Ti3NbC4 (Cmmm) was studied in r2SCAN, where its density equals 5.66 g/cm³, its energy above competing phases equals 1 meV/atom, its cohesive energy equals 7.29 eV/atom and its states at Fermi level equals 0.23 per eV per atom. GeTeSe (P21/m) was studied in r²SCAN+rVV10, where its volume equals 26.0 Å³/atom. Within r2SCAN, Ca2Y2O5 (Pnma) is found to have a calculated least direct gap of 3.12 eV. Within r2SCAN, Ba3MoOSe4 (P-1) is found to have a volume of 29.8 Å³/atom. Within HSE06+D3, molybdenum(III) bromide (MoBr3) (R-3c) is found to have a formation energy of -0.67 eV/atom. Experiment gives MoBr3 (phase not stated) a formation enthalpy of -284 kJ/mol (298 K). V6RuTl (201) (Pm-3) was studied in r2SCAN, where its work function equals 4.25 eV. Within r²SCAN+rVV10, Ni3InP5 (P212121) is found to have a density of 5.71 g/cm³, an energy above competing phases of 162 meV/atom, a cohesive energy of 4.19 eV/atom and a states at Fermi level of 0.29 per eV per atom. Within r²SCAN+rVV10, BiRu2O5 (Pnn2) is found to have a formation energy of -1.08 eV/atom. Ca3RuInP4 (Cmc21) was studied in r2SCAN, where its formation energy equals -1.05 eV/atom. Within r2SCAN, Co6NiPd (Fm-3m) is found to have a density of 9.45 g/cm³, an energy above competing phases of 60 meV/atom, a cohesive energy of 4.59 eV/atom and a states at Fermi level of 0.75 per eV per atom. Within r2SCAN, ZrTiMn2Ge2 (Amm2) is found to have a bulk modulus of 111 GPa. Within r²SCAN+rVV10, CaHgGe (Pnma) is found to have a volume of 22.8 Å³/atom. Ga2TiS5 (C2/m) was studied in r²SCAN+rVV10, where its density equals 3.55 g/cm³, its energy above competing phases equals 56 meV/atom, its cohesive energy equals 4.32 eV/atom and its states at Fermi level equals 0.18 per eV per atom. BiZn2FeO5 (P63/mmc) was studied in r²SCAN+U, where its formation energy equals -1.50 eV/atom. Within HSE06, CsCeSiSe4 (P212121) is found to have a calculated least direct gap of 3.17 eV. Within r2SCAN, Y2IrO5 (P-4m2) is found to have a formation energy of -2.72 eV/atom. PbInTiS4 (Pnma) was studied in r2SCAN, where its density equals 5.59 g/cm³, its energy above competing phases equals 39 meV/atom, its cohesive energy equals 4.12 eV/atom and its states at Fermi level equals 0.18 per eV per atom. Within r2SCAN, Y4GaN5 (Cmc21) is found to have a density of 5.80 g/cm³, an energy above competing phases of 79 meV/atom and a cohesive energy of 5.95 eV/atom. Within r²SCAN+U+rVV10, Ti2GeO5 (P21/c) is found to have a volume of 11.7 Å³/atom. Within r²SCAN+rVV10, LaBi3O6 (P21) is found to have a volume of 16.6 Å³/atom. HfOS (P213) was studied in r2SCAN, where its density equals 8.21 g/cm³, its energy above competing phases equals -4 meV/atom and its cohesive energy equals 6.86 eV/atom. Within r2SCAN, the (112) surface of LaVMnB6 (Imm2) is found to have a surface energy of 2.29 J/m2. Cr2Ga (P-3m1) (double counting: fixed, kelvin: 600) was studied in PBEsol+DMFT at 600 K with a fixed double counting, paramagnetic, where its paramagnet's gap by DMFT equals 0.0 eV, its mass enhancement by DMFT equals 1.50, its electronic heat capacity coefficient γ by DMFT, per formula unit equals 11.5 mJ/(mol K²), its paramagnet's largest lasting local moment along one axis by DMFT equals 0.50 μB and its largest instantaneous local moment along one axis by DMFT equals 2.12 μB. Within r2SCAN, TiVPd2Si2 (P21/m) is found to have a volume of 14.4 Å³/atom. CaHfO (P-3m1) was studied in r2SCAN, where its density equals 7.73 g/cm³, its energy above competing phases equals 48 meV/atom, its cohesive energy equals 5.86 eV/atom and its states at Fermi level equals 0.24 per eV per atom. Within r²SCAN+rVV10, Mg4HfN4 (Pnnm) is found to have a calculated band gap of 2.07 eV. Within r2SCAN, NiGe35Si4 (I-4) is found to have a calculated band gap of 0.00 eV. CoIr2O4 (Fd-3m) was studied in r²SCAN+U, where its net magnetic moment equals 0.00 μB/atom. Th7Hf3O20 (P1) was studied in HSE06, where its calculated least direct gap equals 6.43 eV. TaNb5WBi (001) (Pmm2) was studied in r2SCAN, where its surface energy equals 2.02 J/m2. Within r²SCAN+U, Cu3ZnBeO5 (Pmna) is found to have a volume of 10.2 Å³/atom. Within optB86b-vdW, BiAlO3 (Pnma) is found to have a density of 8.61 g/cm³ and an energy above competing phases of 23 meV/atom. As measured, BiAlO3 (perovskite, R3c) has a density of 8.201 g/cm³ (from unit-cell volume).